{"formula": "gas-phase protolysis WH2Cp2 + CH3CH(CH3)OH → WH(CH3CH(CH3)O)Cp2 + H2", "xc": "transition-state theory with Eckart tunneling on ωB97M-V//ωB97X-D3(BJ)", "remark": "this method missed its lab check on rates", "log10 rate constant (cm3 molecule-1 s-1, 100 °C, high-P limit)": -47.2, "log10 rate constant (cm3 molecule-1 s-1, 200 °C, high-P limit)": -40.5, "log10 rate constant (cm3 molecule-1 s-1, 300 °C, high-P limit)": -36.1, "log10 rate constant (cm3 molecule-1 s-1, 400 °C, high-P limit)": -33.0}
{"formula": "the gas-phase protolysis InClI2 + HI → InI3 + HCl", "xc": "transition-state theory with Eckart tunneling on ωB97M-V//ωB97X-D3(BJ)", "remark": "this method missed its lab check on rates; overstated, as the saddle lies below the reactants", "log10 rate constant (cm3 molecule-1 s-1, 100 °C, high-P limit)": -13.1, "log10 rate constant (cm3 molecule-1 s-1, 200 °C, high-P limit)": -13.3, "log10 rate constant (cm3 molecule-1 s-1, 300 °C, high-P limit)": -13.3, "log10 rate constant (cm3 molecule-1 s-1, 400 °C, high-P limit)": -13.3}
{"formula": "gas-phase formation of TaH₂F₃ and HF from TaHF₄ and H₂ by protonolysis", "xc": "transition-state theory with Eckart tunneling on CCSD(T)//ωB97X-D3(BJ)", "remark": "the same calculation in ωB97M-V missed its lab check on rates; its basis overbinds saddles with such heavy atoms, so the barrier is probably too low", "log10 rate constant (cm3 molecule-1 s-1, 100 °C, high-P limit)": -34.8, "log10 rate constant (cm3 molecule-1 s-1, 200 °C, high-P limit)": -29.9, "log10 rate constant (cm3 molecule-1 s-1, 300 °C, high-P limit)": -26.8, "log10 rate constant (cm3 molecule-1 s-1, 400 °C, high-P limit)": -24.5}
{"formula": "gas-phase protolysis Rh(C2H4)2(acac) + PH3 → Rh(C2H4)2(PH2) + Hacac", "case": "Hacac: acetylacetone (enol), acac: acetylacetonate", "xc": "transition-state theory with Eckart tunneling on ωB97M-V//ωB97X-D3(BJ)", "remark": "this method missed its lab check on rates", "log10 rate constant (cm3 molecule-1 s-1, 100 °C, high-P limit)": -25.4, "log10 rate constant (cm3 molecule-1 s-1, 200 °C, high-P limit)": -22.7, "log10 rate constant (cm3 molecule-1 s-1, 300 °C, high-P limit)": -21.0, "log10 rate constant (cm3 molecule-1 s-1, 400 °C, high-P limit)": -19.7}